Simulation summary

[PBEsol] cubic Ru3Ga (space group No. 225) (remark: without LO-TO splitting): top zone-centre optical mode = 213 cm⁻¹